Within PBE+D3(BJ), SnTe4Zr [P2/m] is found to have a volume of 30 Å3/atom.

B8NbTi2Zr [Cmmm] was studied in r2SCAN, where its volume equals 9 Å3/atom.